{"compound": "CdZnSe2", "space_group": "Cm", "system": "Se vacancy, site 2a at 0.93 0 0.32", "method": "hybrid DFT (HSE06)", "remark": "further charges may be stable", "charge-state transition level (+2/0) referenced to the VBM [eV]": 1.27, "charge-state transition level (+2/0) under the CBM [eV]": 0.58}
{"compound": "4H-silicon carbide", "space_group": "P63mc", "system": "Si-site Al", "method": "hybrid DFT (HSE06)", "charge-state transition level (0/−1) referenced to the VBM [eV]": 0.16, "charge-state transition level (0/−1) under the CBM [eV]": 2.98, "expt.": "SiC (4H, P63mc): defect level above the valence band = 220 meV (for Al, acceptor, average level)"}
{"compound": "scheelite-type potassium pertechnetate", "system": "H interstitial defect", "method": "DD-RSH-CAM", "charge-state transition level (+1/0) referenced to the VBM [eV]": 4.29, "charge-state transition level (+1/0) under the CBM [eV]": 2.83}
{"compound": "tetragonal Ag1 Al1 Cd2 Te4", "space_group": "I-42m", "system": "antisite Cd on the Ag sublattice", "method": "hybrid DFT (HSE06)", "charge-state transition level (+1/0) referenced to the VBM [eV]": 1.81, "charge-state transition level (+1/0) under the CBM [eV]": 0.02}
{"compound": "orthorhombic Al1 Ca3 P3", "space_group": "Pnma", "system": "Al self-interstitial", "method": "r2SCAN with HSE06 band edges", "charge-state transition level (+1/0) referenced to the VBM [eV]": 1.54, "charge-state transition level (+1/0) under the CBM [eV]": 0.02}
{"compound": "orthorhombic Au1 Ge4 Rb3", "space_group": "Pmmn", "system": "Ge-site P, site 4f at 0.55 0.25 0.56", "method": "hybrid DFT (HSE06)", "remark": "further charges may be stable", "charge-state transition level (+1/0) referenced to the VBM [eV]": 1.25, "charge-state transition level (+1/0) under the CBM [eV]": 0.06}
{"compound": "hexagonal S2 Se4 W3", "space_group": "P-6m2", "system": "Se-site N, site 2g at 0 0 0.4", "method": "r2SCAN+rVV10 with HSE06 band edges", "remark": "further charges may be stable; The perfect crystal gains by a distortion that a defect or a carrier set off in another calculation, so it is probably unstable at 0 K, and these numbers are for the undistorted form", "charge-state transition level (0/−1) referenced to the VBM [eV]": 0.70, "charge-state transition level (0/−1) under the CBM [eV]": 0.37}
{"compound": "paracelsian-type SrGa2Si2O8", "system": "antisite Ga on the Sr sublattice", "method": "r2SCAN with HSE06 band edges", "charge-state transition level (+1/0) referenced to the VBM [eV]": 2.71, "charge-state transition level (+1/0) under the CBM [eV]": 3.25, "charge-state transition level (0/−1) referenced to the VBM [eV]": 3.28, "charge-state transition level (0/−1) under the CBM [eV]": 2.69}
{"compound": "orthorhombic Mg1 S3 Zn2", "space_group": "Imm2", "system": "S self-interstitial", "method": "hybrid DFT (HSE06)", "remark": "further charges may be stable", "charge-state transition level (+2/0) referenced to the VBM [eV]": 0.38, "charge-state transition level (+2/0) under the CBM [eV]": 3.32, "charge-state transition level (0/−2) referenced to the VBM [eV]": 3.47, "charge-state transition level (0/−2) under the CBM [eV]": 0.22}
{"compound": "orthorhombic Cd1 Se4 Zn3", "space_group": "Amm2", "system": "Se-site F, site 2b at 0.5 0 0.86", "method": "hybrid DFT (HSE06)", "charge-state transition level (+1/−1) referenced to the VBM [eV]": 1.77, "charge-state transition level (+1/−1) under the CBM [eV]": 0.26}
{"compound": "wurtzite GaN", "space_group": "P63mc", "system": "As on N's site next to C on Ga's site", "method": "DFT (r2SCAN)", "remark": "As_N–C_Ga(+5) may not be converged; As_N–C_Ga can rearrange into a lower defect", "charge-state transition level (+5/+3) referenced to the VBM [eV]": -0.43}
{"compound": "orthorhombic Al1 N1 O1 Zn1", "space_group": "Pmc21", "system": "missing O atom", "method": "DD-RSH-CAM", "remark": "further charges may be stable", "charge-state transition level (+2/+1) referenced to the VBM [eV]": 2.05, "charge-state transition level (+2/+1) under the CBM [eV]": 2.41, "charge-state transition level (+1/0) referenced to the VBM [eV]": 2.12, "charge-state transition level (+1/0) under the CBM [eV]": 2.34}
{"compound": "β-barium hexafluorozirconate", "system": "Ba-site K", "method": "hybrid DFT (HSE06)", "remark": "further charges may be stable", "charge-state transition level (0/−1) referenced to the VBM [eV]": 1.26, "charge-state transition level (0/−1) under the CBM [eV]": 7.46}
{"compound": "monoclinic SrAlF5 (strontium aluminum fluoride)", "space_group": "P21/c", "system": "F-site O, site 4e at 0.37 0.01 0.78", "method": "hybrid DFT (HSE06)", "charge-state transition level (+1/0) referenced to the VBM [eV]": 1.63, "charge-state transition level (+1/0) under the CBM [eV]": 8.19, "charge-state transition level (0/−1) referenced to the VBM [eV]": 4.23, "charge-state transition level (0/−1) under the CBM [eV]": 5.58}
{"compound": "monoclinic In6 Se7", "space_group": "P21/m", "system": "Se-site As, site 2e at 0.24 0.25 0.23", "method": "hybrid DFT (HSE06)", "charge-state transition level (0/−1) referenced to the VBM [eV]": 0.00, "charge-state transition level (0/−1) under the CBM [eV]": 0.31}
{"compound": "cubic Cu6 Se8 Sn1 W1", "space_group": "F-43m", "system": "Sn-site Al", "method": "DD-RSH-CAM", "charge-state transition level (0/−1) referenced to the VBM [eV]": 0.14, "charge-state transition level (0/−1) under the CBM [eV]": 1.31}
{"compound": "ZnSb2O4", "space_group": "P42/mbc", "system": "O vacancy, site 8h at 0.14 0.4 0", "method": "hybrid DFT (HSE06)", "remark": "further charges may be stable", "charge-state transition level (+2/0) referenced to the VBM [eV]": 2.23, "charge-state transition level (+2/0) under the CBM [eV]": 1.39}
{"compound": "orthorhombic B1 F1 N2 Sr2", "space_group": "Pnma", "system": "antisite F on the N sublattice, site 4c at 0.32 0.25 0.73", "method": "DD-RSH-CAM", "remark": "further charges may be stable", "charge-state transition level (+2/0) referenced to the VBM [eV]": 1.72, "charge-state transition level (+2/0) under the CBM [eV]": 3.29}
{"compound": "chalcopyrite BeSnP2", "system": "P-site C", "method": "r2SCAN with HSE06 band edges", "charge-state transition level (0/−1) referenced to the VBM [eV]": 0.04, "charge-state transition level (0/−1) under the CBM [eV]": 1.60}
{"compound": "trigonal Ba1 F6 Ga1 In1", "space_group": "P3m1", "system": "F-site O, site 3d at 0.83 0.17 0.47", "method": "r2SCAN with HSE06 band edges", "charge-state transition level (+1/−1) referenced to the VBM [eV]": 1.53, "charge-state transition level (+1/−1) under the CBM [eV]": 3.28}
{"compound": "2H-WSe2", "space_group": "P63/mmc", "system": "vacancy of Se next to a vacancy of Se", "method": "DFT (r2SCAN)", "charge-state transition level (0/−1) referenced to the VBM [eV]": 0.89}
{"compound": "rhombohedral Ba2 La1 O6 Sb1", "space_group": "R-3", "system": "antisite La on the Ba sublattice", "method": "r2SCAN with HSE06 band edges", "remark": "further charges may be stable", "charge-state transition level (+1/−1) referenced to the VBM [eV]": 4.38, "charge-state transition level (+1/−1) under the CBM [eV]": 1.48}
{"compound": "monoclinic Ag6 O20 Te4 W3", "space_group": "C2/c", "system": "antisite Te on the Ag sublattice, site 8f at 0.11 0.15 0.7", "method": "hybrid DFT (HSE06)", "charge-state transition level (+3/+1) referenced to the VBM [eV]": 1.68, "charge-state transition level (+3/+1) under the CBM [eV]": 2.21, "charge-state transition level (+1/−1) referenced to the VBM [eV]": 2.05, "charge-state transition level (+1/−1) under the CBM [eV]": 1.84}
{"compound": "rhombohedral N3 Sc1 W1", "space_group": "R3c", "system": "missing W atom", "method": "hybrid DFT (HSE06)", "remark": "further charges may be stable", "charge-state transition level (+2/−6) referenced to the VBM [eV]": 1.93, "charge-state transition level (+2/−6) under the CBM [eV]": 0.51}
{"compound": "monoclinic Ge2 Se1 Te1", "space_group": "Pm", "system": "missing Ge atom, site 1a at 0 0 0", "method": "hybrid DFT (HSE06)", "charge-state transition level (0/−1) referenced to the VBM [eV]": 0.00, "charge-state transition level (0/−1) under the CBM [eV]": 0.20, "charge-state transition level (−1/−2) referenced to the VBM [eV]": 0.00, "charge-state transition level (−1/−2) under the CBM [eV]": 0.20}
{"compound": "theta-Al2O3", "space_group": "C2/m", "system": "Ga on Al's site next to Hf on Al's site", "method": "hybrid DFT (HSE06)", "charge-state transition level (+1/−1) referenced to the VBM [eV]": 5.36, "charge-state transition level (+1/−1) under the CBM [eV]": 1.21}
{"compound": "monoclinic ZrO2", "space_group": "P21/c", "system": "Ga on Zr's site next to Nb on Zr's site", "method": "hybrid DFT (HSE06)", "remark": "the host may rearrange around Ga_Zr–Nb_Zr(+2)", "charge-state transition level (+2/+1) referenced to the VBM [eV]": 0.37, "charge-state transition level (+2/+1) under the CBM [eV]": 4.84}
{"compound": "orthorhombic Sb2Se3", "space_group": "Pnma", "system": "Ga on Sb's site, site 4c at 0.36 0.25 0.96", "method": "DD-RSH-CAM", "remark": "further charges may be stable", "charge-state transition level (0/−2) referenced to the VBM [eV]": 1.27, "charge-state transition level (0/−2) under the CBM [eV]": 0.11}
{"compound": "half-Heusler HfCoSb", "system": "Sb-site N", "method": "r2SCAN with HSE06 band edges", "remark": "further charges may be stable", "charge-state transition level (−3/−4) referenced to the VBM [eV]": 1.11, "charge-state transition level (−3/−4) under the CBM [eV]": 0.36}
{"compound": "monoclinic Ba2 La1 Nb1 O6", "space_group": "C2/m", "system": "Nb-site Cr", "method": "hybrid DFT (HSE06)", "remark": "further charges may be stable", "charge-state transition level (+1/0) referenced to the VBM [eV]": 0.81, "charge-state transition level (+1/0) under the CBM [eV]": 3.77, "charge-state transition level (0/−1) referenced to the VBM [eV]": 1.47, "charge-state transition level (0/−1) under the CBM [eV]": 3.11, "charge-state transition level (−1/−2) referenced to the VBM [eV]": 2.28, "charge-state transition level (−1/−2) under the CBM [eV]": 2.30}
{"compound": "BaGe2P2", "space_group": "P42mc", "system": "C on P's site", "method": "hybrid DFT (HSE06)", "charge-state transition level (0/−1) referenced to the VBM [eV]": 0.36, "charge-state transition level (0/−1) under the CBM [eV]": 0.89}
{"compound": "walstromite (BaCa2Si3O9)", "system": "Si-site P, site 2i at 0.23 0.74 0.48", "method": "hybrid DFT (HSE06)", "charge-state transition level (+1/−1) referenced to the VBM [eV]": 4.79, "charge-state transition level (+1/−1) under the CBM [eV]": 1.72}